Calculated properties

DFT-HSE06 run on cubic AlAgYLa (F-43m), (110) slab, 7.8 Å slab finished: calculated VBM–CBM gap = 0.00 eV
DFT-HSE06 run on orthorhombic Al2InAsSb2 (Imm2), (100) slab, 10.8 Å slab finished: calculated VBM–CBM gap = 1.35 eV